Calculated properties

## BaTh(PO₄)₂ in C2/c, #15
DFT (r2SCAN) results
maximum polar-mode LO frequency ω_LO: 1148 1/cm